First-principles data

r2SCAN+rVV10 run on PdK2Sb2 (space group #63), (0 1 0) face finished: work function = 2.17 eV
vdW-DF-cx run on Cu3Ba4Si5 (space group #146) finished: net magnetization = 0.00 μB per atom